Relaxed structures from a DFT study of CH3CH2I adsorbed on Ru(0001) precovered with 1.3 dmbd per nm²

They can include metastable forms and reference structures, such as a clean host or a free molecule. Learned potentials proposed many of the starting structures, and made any amorphous part.

A slab (C14H25IRu100), relaxed in rev-vdW-DF2 with the first 50 atoms held:
140
Lattice="13.5531 0 0 -6.7765 11.7373 0 0 0 25" pbc="T T F"
Ru 0 1.565 6
Ru 2.711 1.565 6
Ru 5.421 1.565 6
Ru 8.132 1.565 6
Ru 10.842 1.565 6
Ru -1.355 3.912 6
Ru 1.355 3.912 6
Ru 4.066 3.912 6
Ru 6.777 3.912 6
Ru 9.487 3.912 6
Ru -2.711 6.26 6
Ru 0 6.26 6
Ru 2.711 6.26 6
Ru 5.421 6.26 6
Ru 8.132 6.26 6
Ru -4.066 8.607 6
Ru -1.355 8.607 6
Ru 1.355 8.607 6
Ru 4.066 8.607 6
Ru 6.776 8.607 6
Ru -5.421 10.955 6
Ru -2.711 10.955 6
Ru 0 10.955 6
Ru 2.711 10.955 6
Ru 5.421 10.955 6
Ru 1.355 0.782 8.138
Ru 4.066 0.782 8.138
Ru 6.777 0.782 8.138
Ru 9.487 0.782 8.138
Ru 12.198 0.782 8.138
Ru 0 3.13 8.138
Ru 2.711 3.13 8.138
Ru 5.421 3.13 8.138
Ru 8.132 3.13 8.138
Ru 10.843 3.13 8.138
Ru -1.355 5.477 8.138
Ru 1.355 5.477 8.138
Ru 4.066 5.477 8.138
Ru 6.777 5.477 8.138
Ru 9.487 5.477 8.138
Ru -2.711 7.825 8.138
Ru 0 7.825 8.138
Ru 2.711 7.825 8.138
Ru 5.421 7.825 8.138
Ru 8.132 7.825 8.138
Ru -4.066 10.172 8.138
Ru -1.355 10.172 8.138
Ru 1.355 10.172 8.138
Ru 4.066 10.172 8.138
Ru 6.777 10.172 8.138
Ru 5.417 1.566 10.247
Ru 2.711 10.954 10.235
Ru 0.01 1.571 10.278
Ru 2.712 1.563 10.278
Ru 8.143 1.557 10.281
Ru 10.836 1.563 10.27
Ru -1.349 3.917 10.281
Ru 1.354 3.911 10.27
Ru 4.064 3.91 10.282
Ru 6.773 3.917 10.274
Ru 9.495 3.915 10.28
Ru -2.717 6.266 10.276
Ru -0.011 6.275 10.271
Ru 2.712 6.263 10.271
Ru 5.422 6.264 10.269
Ru 8.139 6.264 10.258
Ru -4.072 8.605 10.266
Ru -1.355 8.609 10.278
Ru 1.35 8.597 10.268
Ru 4.068 8.612 10.284
Ru 6.79 8.598 10.279
Ru -5.428 10.964 10.272
Ru -2.7 10.973 10.278
Ru 0.001 10.962 10.293
Ru 5.418 10.951 10.283
Ru 1.352 0.765 12.337
Ru 4.066 0.805 12.333
Ru 12.235 0.796 12.336
Ru -0.05 3.107 12.344
Ru 10.876 3.143 12.33
Ru 5.418 3.15 12.332
Ru 8.117 3.172 12.345
Ru 9.498 5.441 12.333
Ru -1.361 5.463 12.325
Ru 4.118 5.504 12.319
Ru 6.747 5.497 12.319
Ru 0.038 7.822 12.328
Ru 2.722 7.801 12.331
Ru 5.402 7.832 12.331
Ru -4.043 10.229 12.339
Ru 6.75 10.195 12.326
Ru 9.517 0.766 12.435
Ru 2.715 3.108 12.377
Ru 1.336 5.498 12.37
Ru -2.711 7.846 12.409
Ru 8.107 7.827 12.433
Ru 1.348 10.135 12.352
Ru -1.355 10.191 12.351
Ru 4.097 10.163 12.355
Ru 6.788 0.804 12.46
C -2.841 9.322 14.128
C 2.543 11.038 14.093
C 7.038 2.244 14.152
H 1.686 10.266 14.232
H 7.892 3.016 14.254
H -3.72 10.015 14.329
C 8.933 0.649 14.502
C 7.446 0.897 14.522
C -3.015 7.928 14.549
H -1.935 9.813 14.543
H 6.143 2.662 14.65
C 9.185 7.372 14.631
C 7.995 8.164 14.602
H 3.454 10.606 14.563
I 1.791 4.216 14.683
H 9.712 5.225 14.671
H 8.05 9.235 14.82
H 7.095 7.69 15.002
H 4.242 5.354 15.111
H 8.018 5.613 15.115
H 2.631 7.313 15.113
H -0.946 7.759 15.142
C 9.056 5.968 15.178
H -1.83 6.228 15.245
H 10.846 1.132 15.4
H 9.677 2.464 15.448
C -1.921 7.314 15.397
H 5.56 0.371 15.456
C 9.78 1.371 15.53
H 0.01 10.817 15.527
C 6.635 0.169 15.576
C 3.395 5.417 15.812
C 2.901 6.814 16.063
H 9.364 5.958 16.242
H 3.7 7.418 16.528
H -2.116 7.497 16.473
H 6.939 0.503 16.587
H 9.477 1.077 16.554
H 3.568 4.81 16.71
H 2.026 6.833 16.731

A slab (C14H25IRu100), relaxed in rev-vdW-DF2 with the first 50 atoms held:
140
Lattice="13.5531 0 0 -6.7765 11.7373 0 0 0 25" pbc="T T F"
Ru 0 1.565 6
Ru 2.711 1.565 6
Ru 5.421 1.565 6
Ru 8.132 1.565 6
Ru 10.842 1.565 6
Ru -1.355 3.912 6
Ru 1.355 3.912 6
Ru 4.066 3.912 6
Ru 6.777 3.912 6
Ru 9.487 3.912 6
Ru -2.711 6.26 6
Ru 0 6.26 6
Ru 2.711 6.26 6
Ru 5.421 6.26 6
Ru 8.132 6.26 6
Ru -4.066 8.607 6
Ru -1.355 8.607 6
Ru 1.355 8.607 6
Ru 4.066 8.607 6
Ru 6.776 8.607 6
Ru -5.421 10.955 6
Ru -2.711 10.955 6
Ru 0 10.955 6
Ru 2.711 10.955 6
Ru 5.421 10.955 6
Ru 1.355 0.782 8.138
Ru 4.066 0.782 8.138
Ru 6.777 0.782 8.138
Ru 9.487 0.782 8.138
Ru 12.198 0.782 8.138
Ru 0 3.13 8.138
Ru 2.711 3.13 8.138
Ru 5.421 3.13 8.138
Ru 8.132 3.13 8.138
Ru 10.843 3.13 8.138
Ru -1.355 5.477 8.138
Ru 1.355 5.477 8.138
Ru 4.066 5.477 8.138
Ru 6.777 5.477 8.138
Ru 9.487 5.477 8.138
Ru -2.711 7.825 8.138
Ru 0 7.825 8.138
Ru 2.711 7.825 8.138
Ru 5.421 7.825 8.138
Ru 8.132 7.825 8.138
Ru -4.066 10.172 8.138
Ru -1.355 10.172 8.138
Ru 1.355 10.172 8.138
Ru 4.066 10.172 8.138
Ru 6.777 10.172 8.138
Ru 2.703 1.568 10.249
Ru 0.002 10.953 10.236
Ru -0.005 1.568 10.268
Ru 5.428 1.56 10.276
Ru 8.125 1.569 10.272
Ru 10.847 1.568 10.277
Ru -1.357 3.915 10.271
Ru 1.35 3.915 10.283
Ru 4.062 3.92 10.271
Ru 6.789 3.917 10.28
Ru 9.489 3.913 10.284
Ru -2.716 6.268 10.266
Ru 0 6.258 10.265
Ru 2.713 6.261 10.256
Ru 5.431 6.262 10.255
Ru 8.127 6.267 10.273
Ru -4.068 8.607 10.287
Ru -1.364 8.597 10.291
Ru 1.354 8.619 10.286
Ru 4.083 8.602 10.294
Ru 6.773 8.607 10.265
Ru -5.415 10.972 10.274
Ru -2.709 10.963 10.29
Ru 2.708 10.952 10.278
Ru 5.412 10.961 10.274
Ru 1.332 0.822 12.33
Ru 9.52 0.798 12.337
Ru 12.2 0.785 12.338
Ru -0.012 3.129 12.339
Ru 8.162 3.146 12.334
Ru 10.84 3.136 12.34
Ru 2.692 3.154 12.341
Ru 5.403 3.185 12.341
Ru 1.358 5.429 12.314
Ru 6.784 5.444 12.332
Ru -1.37 5.468 12.332
Ru 4.051 5.49 12.313
Ru 9.51 5.456 12.333
Ru -2.686 7.796 12.335
Ru -1.372 10.154 12.349
Ru 4.051 10.214 12.327
Ru 6.796 10.229 12.341
Ru 4.071 0.802 12.443
Ru 6.797 0.776 12.445
Ru -0.017 7.798 12.368
Ru 2.72 7.827 12.355
Ru 5.411 7.824 12.407
Ru 8.146 7.835 12.419
Ru -4.076 10.198 12.354
Ru 1.385 10.215 12.354
C 4.273 2.283 14.121
C 8.073 9.383 14.119
C -0.204 11.1 14.128
H 5.118 3.063 14.246
H -1.049 10.32 14.251
H 7.168 10.024 14.357
C 6.171 0.71 14.507
C 4.683 0.941 14.511
H -4.586 9.929 14.502
H 3.365 2.695 14.604
C 5.465 8.027 14.579
C 8.008 7.988 14.579
H 0.706 10.7 14.616
C 6.722 7.333 14.68
I 1.373 7.82 14.711
H 5.442 9.095 14.821
H 7.446 5.261 14.889
H 4.614 7.485 15
H 0.735 5.2 15.11
H 3.263 5.224 15.14
H -3.442 7.958 15.068
H 5.694 5.489 15.155
C 6.682 5.95 15.291
H 9.327 6.382 15.26
H 2.797 0.414 15.445
H 8.073 1.224 15.416
H 6.89 2.545 15.435
C 9.177 7.465 15.384
C 7.004 1.454 15.533
C 3.874 0.228 15.576
H -2.736 10.877 15.555
C 1.306 5.823 15.815
C 2.702 5.336 16.087
H 6.868 6.039 16.379
H 9.025 7.67 16.462
H 4.167 0.59 16.581
H 6.694 1.171 16.557
H 2.662 4.339 16.561
H 0.714 6.068 16.706
H 3.258 6.007 16.758

A slab (C14H25IRu100), relaxed in rev-vdW-DF2 with the first 50 atoms held:
140
Lattice="13.5531 0 0 -6.7765 11.7373 0 0 0 25" pbc="T T F"
Ru 0 1.565 6
Ru 2.711 1.565 6
Ru 5.421 1.565 6
Ru 8.132 1.565 6
Ru 10.842 1.565 6
Ru -1.355 3.912 6
Ru 1.355 3.912 6
Ru 4.066 3.912 6
Ru 6.777 3.912 6
Ru 9.487 3.912 6
Ru -2.711 6.26 6
Ru 0 6.26 6
Ru 2.711 6.26 6
Ru 5.421 6.26 6
Ru 8.132 6.26 6
Ru -4.066 8.607 6
Ru -1.355 8.607 6
Ru 1.355 8.607 6
Ru 4.066 8.607 6
Ru 6.776 8.607 6
Ru -5.421 10.955 6
Ru -2.711 10.955 6
Ru 0 10.955 6
Ru 2.711 10.955 6
Ru 5.421 10.955 6
Ru 1.355 0.782 8.138
Ru 4.066 0.782 8.138
Ru 6.777 0.782 8.138
Ru 9.487 0.782 8.138
Ru 12.198 0.782 8.138
Ru 0 3.13 8.138
Ru 2.711 3.13 8.138
Ru 5.421 3.13 8.138
Ru 8.132 3.13 8.138
Ru 10.843 3.13 8.138
Ru -1.355 5.477 8.138
Ru 1.355 5.477 8.138
Ru 4.066 5.477 8.138
Ru 6.777 5.477 8.138
Ru 9.487 5.477 8.138
Ru -2.711 7.825 8.138
Ru 0 7.825 8.138
Ru 2.711 7.825 8.138
Ru 5.421 7.825 8.138
Ru 8.132 7.825 8.138
Ru -4.066 10.172 8.138
Ru -1.355 10.172 8.138
Ru 1.355 10.172 8.138
Ru 4.066 10.172 8.138
Ru 6.777 10.172 8.138
Ru -0.006 1.55 10.272
Ru 2.703 1.564 10.276
Ru 5.425 1.564 10.266
Ru 8.131 1.571 10.265
Ru 10.849 1.567 10.268
Ru -1.357 3.908 10.276
Ru 1.357 3.911 10.269
Ru 4.055 3.918 10.282
Ru 6.776 3.911 10.274
Ru 9.474 3.906 10.291
Ru -2.715 6.26 10.272
Ru 0.004 6.262 10.27
Ru 2.712 6.266 10.276
Ru 5.423 6.252 10.269
Ru 8.133 6.273 10.274
Ru -4.072 8.609 10.263
Ru -1.354 8.606 10.277
Ru 1.356 8.609 10.274
Ru 4.054 8.602 10.276
Ru 6.784 8.605 10.266
Ru -5.421 10.95 10.271
Ru -2.701 10.956 10.277
Ru 0.002 10.956 10.278
Ru 2.713 10.951 10.284
Ru 5.425 10.956 10.273
Ru 1.372 0.783 12.327
Ru 4.036 0.785 12.324
Ru 9.523 0.754 12.345
Ru 12.181 0.813 12.329
Ru 2.743 3.092 12.336
Ru 10.864 3.136 12.331
Ru 5.377 3.157 12.336
Ru -1.401 5.503 12.316
Ru 4.086 5.489 12.329
Ru 6.764 5.475 12.317
Ru 9.51 5.477 12.328
Ru -2.679 7.813 12.328
Ru -0.019 7.832 12.336
Ru 2.669 7.827 12.337
Ru 5.37 7.801 12.342
Ru -1.374 10.138 12.327
Ru -4.022 10.197 12.332
Ru 6.777 0.772 12.407
Ru -0.007 3.102 12.378
Ru 8.151 3.15 12.415
Ru 1.372 5.494 12.372
Ru 8.148 7.799 12.436
Ru 1.374 10.143 12.363
Ru 4.075 10.152 12.351
Ru 6.769 10.165 12.407
C 8.128 0.102 14.12
C 5.541 9.309 14.12
H 9.151 0.542 14.344
H 5.384 8.202 14.328
H 4.659 9.846 14.539
C 6.836 9.859 14.543
H 1.348 10.798 14.52
C 6.978 0.908 14.552
C 7.113 2.358 14.639
C 8.371 3.043 14.594
C 7.913 7.54 14.608
C 7.998 8.968 14.623
H -3.961 10.502 14.635
H 4.973 2.924 14.668
I 0.927 4.16 14.679
H 9.281 2.485 14.832
H 6.96 7.053 14.836
H 8.37 4.056 15.011
H 8.78 7.009 15.015
H 11.369 3.521 15.147
H 6.116 4.214 15.148
H -1.165 5.853 15.148
H -3.445 8.854 15.112
H -0.928 10.893 15.109
H 5.942 11.729 15.146
H 0.934 0.001 15.236
H 4.913 0.659 15.219
C 5.935 3.132 15.186
C -4.276 9.57 15.16
C 5.911 0.222 15.378
C 6.82 11.111 15.393
C -0.843 5.06 15.841
C -1.871 3.995 16.096
H 5.77 2.844 16.242
H -4.425 9.866 16.216
H 6.15 0.294 16.458
H 6.769 10.849 16.469
H 10.779 4.439 16.55
H -0.363 5.479 16.734
H -1.501 3.21 16.773
